Computed values

formula	case	theory	remark	result
α-cristobalite SiO2(101) with 4.9 single silanols per nm²	surface O atom (bonded to H and Si, and to Mn of the adsorbate; level with the adsorbate-free surface's top heavy atom) beside the adsorbed product of the step O-H* + Mn(EtCp)2 → O-Mn(EtCp)* + EtCpH, coverage 0.61 per nm²	HSE06 ΔSCF on r²SCAN+rVV10 geometries	its lab check passed, but had no case like this; the product may have lower forms	BE(O 1s) relative to E$_{vac}$ of the surface prior to adsorption (single-line experimental calibration) 539.16 eV; O 1s relative binding energy (substrate line set to zero) 1.20 eV
amorphous HfO2 with 6.7 OH per nm²	O atom (bonded to S; accepting an H bond from O) of intact adsorbed SO2, coverage 0.84 per nm²	PBEsol ΔSCF on r²SCAN+rVV10 geometries	its lab check passed, but had no case like this; one small patch, and a learned potential made the glass	BE(O 1s) relative to E$_{vac}$ of the surface prior to adsorption (single-line experimental calibration) 535.72 eV; O 1s relative binding energy (substrate line set to zero) 1.20 eV
hydroxylated (0001) surface of α-Al$_2$O$_3$ with a bridging OH density of 15.3 nm⁻²	O atom (in a molecule with no bond to the surface; bonded to C and Si; accepting an H bond from O; one of 3 alike) of intact adsorbed SiPh(OMe)3, 0.73 nm⁻² coverage	PBEsol ΔSCF on r²SCAN+rVV10 geometries	its lab check passed, but had no case like this	BE(O 1s) relative to E$_{vac}$ of the surface prior to adsorption (single-line experimental calibration) 537.51 eV; O 1s relative binding energy (substrate line set to zero) 3.17 eV
hydroxylated hexagonal La$_2$O$_3$(0001) with a surface OH concentration of 10.0 × 10¹⁴ cm⁻²	surface O atom (bonded to H and 2 La, and to Zn of the adsorbate; level with the adsorbate-free surface's top heavy atom; one of 3 alike) beside the adsorbed product of the step O-H* + ZnEt2 → O-ZnEt* + C2H6, 0.83 nm⁻² coverage	PBEsol ΔSCF on r²SCAN+rVV10 geometries	its lab check passed, but had no case like this; one of several forms of this termination; the surface is metastable, as it has a lower form; the product may have lower forms; a little less sure, as it converged slowly	BE(O 1s) relative to E$_{vac}$ of the surface prior to adsorption (single-line experimental calibration) 534.95 eV